- Rb₂TeO₃ (P321, trigonal): r2SCAN meta-GGA heat of formation -1.6 eV atom⁻¹